First-principles data

[RPBE] S diffusion along the Σ3(112)[1-10] symmetric tilt GB in fcc Rh (remark: the same calculation in r2SCAN missed its lab check): activation energy for diffusion along [1-10] (including any defect formation energy) = 0.71 eV, activation energy for diffusion along [11-1] (including any defect formation energy) = 2.11 eV, minimum activation energy over directions, referenced to bulk diffusion = -1.37 eV, segregation-corrected activation energy difference, Qgb + E_seg − Q_bulk (easiest direction) = -2.52 eV